Calculated properties

monoclinic hafnium oxide (space group P2₁/c, monoclinic), P atom occupying an O lattice site (PO), on the O site with 3 Hf neighbours at a mean 2.08 Å, net spin 0 μB at charge +1 and 1 μB at charge 0 by DD-r²SCAN (remark: it has rearranged away from the named sites; one charge is never the lowest (negative U)) → mass-weighted structural difference ΔQ = (Σ m_i ΔR_i²)^½ between charge states +1 and 0 5.34 amu^½ Å, ΔR_max between charge states +1 and 0 0.57 Å